Computed values

1. CsKCd2SPo2 (No. 8): DFT (r2SCAN) calculated VBM–CBM gap 1.42 eV
2. Hf4RhGa (No. 123): TPSS calculated VBM–CBM gap 0.00 eV